DFT results

PBEsol ΔSCF on r2SCAN+rVV10 geometries predicts that a C atom (in C2H5; bonded to 2 H and C, and to Si of the surface) of reacted AlEt3 (split into C4H10Al (on O) and C2H5 (on Si)) on non-crystalline SiO2 carrying 4.1 OH per nm² of surface (adsorption density 0.69 nm⁻²) (remark: not checked against measurements; one small patch, and a learned potential made the glass; the surface is metastable, as it has a lower form; other products may be lower) has a carbon 1s core-electron binding energy shift (ΔCEBE) from C bonded to 2 H, C and Al in an isolated Al(C₂H₅)₃ molecule of 0.51 eV.
harmonic transition-state theory on optB88-vdW//rev-vdW-DF2 predicts that bond cleavage in CHOH* yielding COH* + H* on ε-TaN(10-11) terminated by N atoms (remark: the same calculation in rev-vdW-DF2 missed its lab check on barriers) has a lg(k_fwd/s⁻¹) at 200 °C of 6.8, a lg(k_fwd/s⁻¹) at 300 °C of 8.0, a lg(k_fwd/s⁻¹) at 400 °C of 8.9 and a base-10 logarithm of the per-site reverse rate constant in s⁻¹ at 300 °C and unit coverages of 3.4.
rev-vdW-DF2//r2SCAN+rVV10 predicts that the ligand transfer F* + SiHCl(CH3)2 → Cl* + SiHF(CH3)2, which hands Cl to a top In atom (originally bonded to 6 F) on (01-12) surface of InF3 (surface area of 1.17 nm² per cell) (remark: r2SCAN+rVV10 missed its lab check on barriers) has an E(TS) − E(adsorbed state) of 0.21 eV, a relative energy of the transition state, with the separated reactants as zero of -0.21 eV, a barrier for the reverse step, starting from the adsorbed products of 0.88 eV and a highest overall barrier between any state and a later state, with the desorption step counted of 0.38 eV.
HSE06-D3(BJ) on r2SCAN+rVV10 geometries predicts that the H-MoSTe/WSe2 heterobilayer with AbA CaC stacking (top layer S-Mo-Te from the bottom up) (stacking sequence read from the bottom up, capital letters denote anions, lattice-matched by strain) (remark: not checked against measurements) has an electrostatic potential difference (vacuum above minus vacuum below) of 1569.3 mV.
r²SCAN predicts that an O atom (bonded to 3 In and 1 Zn at 1.98 to 2.19 Å) in amorphous indium gallium zinc oxide with an atomic ratio of In:Ga:Zn = 2:2:1 (defect-free, melt-quenched sample 7) (remark: such values missed their lab check; a learned potential made the glass) has a C_Q (e²qQ/h) of ¹⁷O of -2.05 MHz and an asymmetry ηQ of the quadrupole coupling tensor of 0.45.
RPBE//rev-vdW-DF2 gives Ir(111) with adsorbed CF (remark: the same calculation in rev-vdW-DF2 missed its lab check) a ΔEf (vs. CH4(g), HF(g), H2(g)) of 1.56 eV.
ωB97M-V//ωB97X-D3(BJ) gives ion-pair dissociation of gaseous Ir(N2) into Ir⁻ and N2⁺ by electron impact (remark: not checked against measurements; unsure, as CCSD(T) disagrees) a 0 K thermochemical limit for the reaction of 15.37 eV.
r2SCAN molecular dynamics predicts that one impact of a neutral 6.8 eV Xe atom on pristine Pt(111) (incidence angle 45° from the surface normal, impact parameters 1.30 and 0.93 Å to two top-layer Pt atoms, slab at 0 K, depth measured from the topmost host atom, positive inward) (remark: one trajectory, not a mean) has an instantaneous penetration depth of the projectile at 1.3 fs of -4.38 Å, an instantaneous penetration depth of the projectile at 24 fs of -3.87 Å, an instantaneous penetration depth of the projectile at 44.4 fs of -3.40 Å, an instantaneous penetration depth of the projectile at 64.9 fs of -2.94 Å, an instantaneous penetration depth of the projectile at 85.6 fs of -2.49 Å and an instantaneous penetration depth of the projectile at 107.5 fs of -2.06 Å.
rev-vdW-DF2//r2SCAN+rVV10 predicts that tricarbonyl(2,3-dimethylbutadiene)ruthenium adsorbed on Si(100)-(2×1), with one OH and one H on each dimer, and every OH on the same side of the row (coverage 0.85 per nm², intact) (remark: not checked against measurements) has an adsorption energy (negative if bound) of -0.63 eV.
HSE06 gives the (H_i–V_Ga) defect complex in zincblende GaAs (Q = -1, S = 1/2, point group ~Cs) (remark: probably depends on the cell's size) a total spin population on the As atoms of 0.85 electrons, a total spin population on the Ga atoms of 0.14 electrons and a total spin population on the H atoms of 0.02 electrons.
HSE06 on r2SCAN geometries gives an O atom (bonded to 1 In, 1 Ga and 1 Zn; 3.20 Å from the defect) at an O vacancy (charge 0; the missing O was bonded to 1 Ga and 2 Zn; nearest metals Zn at 1.4 Å, Zn at 1.6 Å, Ga at 1.6 Å, Zn at 3.5 Å and Ga at 3.6 Å) in reduced-density amorphous InGaZnO4 (ρ = 5.24 g cm⁻³) (remark: such values missed their lab check; a learned potential made the glass) a C_Q (e²qQ/h) of ¹⁷O of 5.44 MHz.
LAK + defect scattering theory gives the point defect V_Mo in Mo [No. 229] a residual resistivity increase per at.% of defects, dilute limit of 7.58 μΩ cm per at.%.
PBEsol gives Ge-substituted HfO2 with the tetragonal P42/nmc structure and an Ge cation fraction of 18.8% (fully relaxed Hf26Ge6O64 supercell, one special quasi-random structure) (remark: the same calculation in r2SCAN+rVV10 missed its lab check; the monoclinic phase is strongly distorted; the tetragonal cell is distorted, and is tetragonal only on average) an energy relative to the monoclinic phase of 22.8 meV per formula unit.
LAK on r2SCAN geometries gives a Ga atom (bonded to 4 O at 1.82 to 1.91 Å) in amorphous indium gallium zinc oxide with an atomic ratio of In:Ga:Zn = 5:1:3 (defect-free, melt-quenched sample 4) (remark: such values missed their lab check; a learned potential made the glass) a gallium-71 quadrupolar coupling C_Q of 14.5 MHz.
scalar-relativistic LDA gives an isolated pair of neutral Cl and Pd atoms (lowest electronic state found, head-on collision, by centre-of-mass energy) (remark: not checked against measurements) a distance of closest approach r0 at E = 1000 eV of 0.560 Å and a distance of closest approach r0 at E = 3000 eV of 0.3831 Å.
r2SCAN+rVV10//rev-vdW-DF2 predicts that solid-phase HgCl2 (orthorhombic molecular crystal, Pnma (No. 62), Z = 4) (remark: the same calculation in rev-vdW-DF2 missed its lab check on differences between like compounds; melting and decomposition are ignored) has a log10 of the 25 °C saturation vapor pressure in Pa of -2.8, a log10 of the 50 °C saturation vapor pressure in Pa of -1.6, a log10 of the 100 °C saturation vapor pressure in Pa of 0.3, a log10 of the 150 °C saturation vapor pressure in Pa of 1.8 and a T_subl at p_sat = 1 Torr of 437 K.
scalar-relativistic PBE0 gives a free pair of neutral rubidium and tin atoms (ΔE = E_pair − ΣE_atom, lowest electronic state identified) (remark: not checked against measurements) an interaction potential at an internuclear distance of 0.3 Å of 10904.8 eV, an interaction potential at an internuclear distance of 0.35 Å of 7457.5 eV, an interaction potential at an internuclear distance of 0.4 Å of 5218.9 eV, an interaction potential at an internuclear distance of 0.45 Å of 3686.9 eV, an interaction potential at an internuclear distance of 0.5 Å of 2691.5 eV and an interaction potential at an internuclear distance of 0.6 Å of 1548.7 eV.
r2SCAN on HSE06 geometries gives the (N_i–H_i) defect complex in monoclinic HfO2 [No. 14] (charge -1, spin 1/2, about C1 symmetry, nucleus: H with 1 N at 1.01 Å and 2 Hf at 2.45 to 2.51 Å, part of the defect, 1.01 Å from the atom with the most spin) (remark: this charge is never the stable one) an isotropic component of the ¹H hyperfine tensor of -38.1 MHz, an electron–nuclear dipolar coupling A_dip of ¹H (A∥ = A_iso + 2A_dip) of 20.9 MHz and a site spin magnetisation (Voronoi-cell integration) of 0.021 electrons.
r2SCAN-D4//ωB97X-D3(BJ) gives the polar dissociation of an isolated AlCl(NH2)2 molecule to AlCl(NH2)⁺ and NH2⁻ by electron impact (remark: not checked against measurements) a 0 K thermochemical limit for the reaction of 11.21 eV.
LAK + Boltzmann transport with a constant mean free path predicts that A15 Ta3Sb (crystal structure from r2SCAN) (remark: the same calculation in r2SCAN missed its lab check) has an ordinary RH (295 K, B → 0) of 7.04 ×10⁻¹⁰ m³/C.
HSE06 on r2SCAN geometries gives In2O3 (space group Ia-3) with 6.25% of the In atoms replaced by W (1.9×10²¹ cm⁻³) (ordered array of neutral impurities, 6 nearest-neighbor O, pure host's r2SCAN lattice, local symmetry 2, spin-orbit coupling neglected) (remark: this method missed its lab check; another form is close in energy, and other methods may prefer it) a Fermi level position above the VBM of 4.268 eV, an optical band gap widening of 1.702 eV, an electron optical mass of 0.451 m_0 and a ħω_p of 2.41 eV.
transition-state theory on rev-vdW-DF2//r2SCAN+rVV10 predicts that the reaction HfCl4 → HfCl4* (between the inhibitors) at a full inhibitor layer of ethanol (bound by EtOH → C2H5O* + ½ H2; 6.7 per nm²), less one molecule per cell, on clean TiN(100) surface (surface cell area 1.78 nm², p = 10 Pa) (remark: not checked against measurements; from a constrained structure, not a true saddle; the product can fall back, so it assumes a further step that takes 1 s; the top may be a constrained point on the way into the layer; with estimated vibrations) has a log₁₀ of the net reaction rate per surface site (s⁻¹) at 150 °C, side reactions ignored of 0.1, a log₁₀ of the net reaction rate per surface site (s⁻¹) at 250 °C, side reactions ignored of -1.0 and a log₁₀ of the net reaction rate per surface site (s⁻¹) at 350 °C, side reactions ignored of -2.9.
r²SCAN gives Si on the W site at the (112)[1-10] symmetric tilt grain boundary in C11b WSi2 (substituting on the most compressed W site, one antisite atom per 0.82 nm²) (remark: not checked against measurements; the antisite atom relaxes over 1 Å off that site) a solute segregation energy, referenced to a substitutional site in bulk WSi2 (negative values favour segregation) of -2.28 eV.
r2SCAN with HSE06 band edges predicts that Ag on Ga's site in CuAu-ordered GaAlAs2 [P-4m2] (an ordered alloy, with the pure elements as reservoirs) (remark: not checked against measurements) has an energy of defect formation with the Fermi level at the gap centre of 2.33 eV and a lowest-formation-energy charge state at midgap of -2 e.
RPBE//rev-vdW-DF2 gives SiF3I* dissociation to SiF3* + I* over the hexagonal MoSi2(10-11) surface with Si termination a transition-state energy relative to the gas-phase reactant of 0.74 eV.
r2SCAN+rVV10 gives Al-doped rutile TiO2 with 2 Al replacing Ti and 1 O vacancy per 16 formula units (most stable configuration found, (110)-oriented film coherently strained on SnO2, P1 symmetry, ideal rutile axes with a ≤ b) (remark: this method missed its lab check; the rutile cell can't hold a distortion that may lower it; for one orientation of the dopants; the cell is polar, so this may be a frozen ferroelectric's response; r2SCAN+rVV10 missed a lab check of how strain shifts anatase's soft mode; undoped rutile TiO2 comes out much too soft) a frequency of the soft mode polarized along a of 70 cm^-1, a wavenumber of the soft transverse optical phonon polarised along b of 70 cm^-1, an ω_soft (E ∥ c) of 56 cm^-1, a fraction of the a-axis ionic permittivity due to the soft mode of 0.22, a soft-mode fraction of the ionic dielectric constant along b of 0.26 and a Δε_soft/ε_ion along c of 0.22.
r²SCAN predicts that Be_Zn at the (111) CTB in ZnTe [No. 216] (rotational twin, defect charge q = 0) has a Bader charge on Be at the site closest to the fault plane of 1.56 e, a nearest-neighbor distance of Be on the site nearest the fault plane of 2.498 Å, a Q_Bader(Be), far from the fault of 1.56 e, a nearest-neighbor distance of Be far from the fault of 2.497 Å and a defect relaxation volume away from the fault, in the bulk-like region of -12.8 Å3.
r2SCAN-D4//ωB97X-D3(BJ) predicts that gaseous ZnMe(dmp) (name: (3-dimethylaminopropyl)(methyl)zinc) (remark: not checked against measurements) has a vertical IP of 7.81 eV and an adiabatic ionisation energy of 6.97 eV.
harmonic transition-state theory on optB88-vdW//rev-vdW-DF2 gives the reaction Ir(CO)* → Ir* + CO* on Si-terminated IrSi(011) (axes b < a < c) (remark: the same calculation in rev-vdW-DF2 missed its lab check on barriers) a lg(k_fwd/s⁻¹) at 200 °C of -3.2, a lg(k_fwd/s⁻¹) at 300 °C of -0.4, a lg(k_fwd/s⁻¹) at 400 °C of 1.5 and a base-10 logarithm of the per-site reverse rate constant in s⁻¹ at 300 °C and unit coverages of 8.3.
r2SCAN+rVV10//rev-vdW-DF2 gives Ru(10-11) with adsorbed CCC (remark: the same calculation in rev-vdW-DF2 missed its lab check) a formation energy referenced to gas-phase CH4 and H2 of 4.10 eV.
rev-vdW-DF2//r2SCAN+rVV10 predicts that the reaction Ta(NMe2)5 → C10H29N5Ta* + H* (by C-H scission; Ta(NMe2)5 = pentakis(dimethylamido)tantalum) on bare Cu(111) (0.88 nm² cell) (remark: r2SCAN+rVV10 missed its lab check on barriers; crowded by its periodic images) has a surface reaction barrier starting from the adsorbed state of 0.69 eV and a transition-state level, with the zero of energy at the separated reactants of -0.34 eV.
PBEsol predicts that rutile TiO2 with 2 W_Ti + 1 V_Ti per 8 f.u. (lowest-energy configuration found, zero stress, space group C2/m, axes of the ideal rutile cell with a ≤ b) (remark: the same calculation in PBEsol on the r2SCAN+rVV10 structure missed its lab check) has an ε∞ along a of 6.69, an optical dielectric constant along the b axis of 6.69 and an ε∞ along c of 7.06.